First-principles data

rev-vdW-DF2 gives Co2Al2PbSi (No. 74) a density of electronic states g(E) within roughly 0.4 eV on either side of the Fermi level of 0.458 states/eV per atom, a spin polarization ratio near the Fermi energy of 7.22 % and a maximum local spin moment of 0.522 μB.
r²SCAN predicts that Ag3InCu2Sn2 (Amm2) has a density of electronic states g(E) within roughly 0.2 eV on either side of the Fermi level of 0.233 states/eV per atom.
SevenNet-0 (machine-learned potential) predicts that MoCuFeAl (No. 99) (remark: doubtful: it relaxed to a cell whose proportions differ from the given one's by over 8%) has a wavenumber of the lowest-lying optical phonon at the Brillouin zone centre (negative if imaginary) of 126.0 cm^-1.
r2SCAN+SOC predicts that RbKTl2Cl4 (No. 10) has a mean atomic volume of 33 Å^3/atom.
rVV10 predicts that Ga2SeS (No. 156) (+1.5% uniaxial strain along [1-100]) has a strain-induced change in total energy of 1.403 meV/atom and an applied uniaxial stress (σ > 0 for tension) of 1.254 GPa.
EAM (force field) gives AlW4 (I4/m) (remark: without LO-TO splitting) a maximum zone-center phonon frequency (no LO-TO splitting) of 308 cm^-1.
PBEsol predicts that Cd3Zn2SeTe4 (No. 119) has an incompressibility of 47 GPa.
PBEsol gives InAlSb2 (No. 160) (+0.8% uniaxial strain along [11-20]) a mean atomic volume of 32 Å^3/atom.